First-principles data

According to HSE06, ZnMgSiGeO₆ in R3, rhombohedral ((0001) plane strained biaxially by +1.5%) has a calculated lowest direct bandgap of 5.062 eV.

At the rev-vdW-DF2 level, GeZnO₂ in P4mm, tetragonal (pressure: 6 GPa) shows a calculated lowest direct bandgap of 1.495 eV.